MgZnY4Sc2N2 (I4/mmm, #139) by r²SCAN+D3(BJ) -> mean density of states in a window of roughly ±0.4 eV centred on EF 0.584 states/eV per atom
Mg2Al2S2Se3 (P-3m1, #164), uniaxial strain ε = -1.5% along [1-100] by HSE06+D3 -> atomic volume 21.8 Å³ per atom
KMg2BO3Br2 (R32) by SevenNet-0 (machine-learned potential) -> atomic volume 23.9 Å³ per atom
B5N4P (I-4, #82), uniaxial strain ε = +0.8% along [001] by PET-OMat-S (machine-learned potential) -> average lattice thermal conductivity at 300 K 170.8 W/(m K), phonon thermal conductivity perpendicular to the c-axis at 300 K 169.2 W/(m K), lattice thermal conductivity in the c direction at 300 K 174.0 W/(m K), isotopically pure lattice thermal conductivity κ_pure at 300 K, averaged over x, y and z 194.5 W/(m K)
PdSn2 (Fm-3m, #225), uniaxial strain ε = +3% along [001] by DFT-r2SCAN -> frequency of the lowest Γ-point optical mode (negative values denote imaginary frequencies) 113.4 cm⁻¹
K2Li2PtO4 (C2/m, #12) by r²SCAN+D3(BJ)-ATM -> frequency of the lowest Γ-point optical mode (negative values denote imaginary frequencies) 95.30 cm⁻¹, relative permittivity εr (electronic contribution, averaged over directions) 4.121, long-wavelength index of refraction (isotropic average) 2.030
AlTe (R-3m, #166), biaxially strained by -0.75% in the (0001) plane by r²SCAN+D3(BJ) -> strain energy 0.988 meV per atom, ⟨σ∥⟩ (tension positive) -0.682 GPa
Ba2TlVO6 (Fm-3m, #225) by SCAN+rVV10 -> average electron effective mass 0.32 m₀
Sr3Sc4O9 (R-3m, #166) by DFT-PBEsol -> B0 128 GPa
Ti2HfZn3 (P4/mmm, #123) by r²SCAN+SOC -> theoretical band-gap energy 0.00 eV
CaRuO4 (I41/a), +1% biaxial strain in the (001) plane by r²SCAN0 -> net magnetization 0.00 μ_B/atom
YTiInGa (F-43m, #216) by DFT (LDA) (remark: not the ground state) -> net magnetization 0.15 μ_B/atom
HfCu4Pt (F-43m, #216) by SevenNet-l3i5 (machine-learned potential) -> speed of sound (longitudinal, polycrystalline) 4.060 km s⁻¹, shear sound speed (polycrystalline) 1.783 km s⁻¹, θD^el 250.9 K
SnPbSeTe (Pmn21, #31) by SCAN+rVV10 -> formation energy -0.35 eV/atom
ordered InSe0.75S0.25 (R3m, #160), uniaxial strain ε = -1% along [11-20] by HSE06+D3(BJ) -> theoretical band-gap energy 1.31 eV
Ti2RuZn (P4/mmm, #123), uniaxial strain ε = +2% along [001] by PET-OMAD-S (machine-learned potential) (remark: without LO-TO splitting) -> highest phonon wavenumber at q = 0 (without LO–TO splitting) 291 cm⁻¹
BaCaGa4O8 (Imm2), at 15 GPa by DFT-r2SCAN (remark: without LO-TO splitting) -> highest phonon wavenumber at q = 0 (without LO–TO splitting) 839 cm⁻¹
Ru2Al2Ge (P-3m1, #164) by MACE-MPA-0 (machine-learned potential) -> formation energy -0.39 eV/atom
P4Te3 (R-3m, #166) by HSEsol -> mean density of states in a window of roughly ±0.2 eV centred on EF 0.134 states/eV per atom
VRu2 (Immm, #71), biaxially strained by +0.8% in the (100) plane by MS2 -> theoretical band-gap energy 0.00 eV
Zr2NbCo2 (Immm), +3.6% biaxial strain in the (001) plane by DFT-HSE06 -> atomic volume 17.3 Å³ per atom
SrPbSe2 (P4/mmm, #123) by LAK -> average electron effective mass 0.19 m₀
PbGeSi (C2/m, #12) by HSE12+SOC -> theoretical band-gap energy 0.00 eV
TiNb2WN4 (Pmm2) by PET-OMAD-S (machine-learned potential) -> formation energy -1.22 eV/atom
PbSr3S4 (P4/mmm), on the lattice of BaSr3S4 by DD-r²SCANH -> theoretical Eg (direct) 2.572 eV
Ta2Sn2S7Se (P3m1) by r²SCAN+D3(BJ) -> atomic volume 21.5 Å³ per atom
Al2AuZn3 (R-3m, #166) by LAK (remark: doubtful: it includes the strain energy of another functional's geometry) -> formation energy 0.13 eV/atom
Au6TaNbS8 (P-4m2, #115) by DFT-PBEsol -> θD^el 196.9 K
LuAlO3 (R32) by DFT-r2SCAN -> formation energy -3.41 eV/atom
YSc3In2N6 (P3m1, #156) by DFT (LDA) -> formation energy -1.54 eV/atom
V6IrNi (Pm-3, #200) by SCAN -> theoretical band-gap energy 0.00 eV
hexagonal HfB2 by TM -> mean density of states in a window of roughly ±0.2 eV centred on EF 0.093 states/eV per atom